Simulation summary

We ran rev-vdW-DF2 on trigonal C3 Ge1 Pb8 (P3m1) (biaxially strained by +1% in the (0001) plane) and found that its volume is 26.9 Å^3/atom.